Task: estimate the DFT (r2SCAN) result for La2RuSbO6 [Fm-3m].
Answer: volume 13 Å³/atom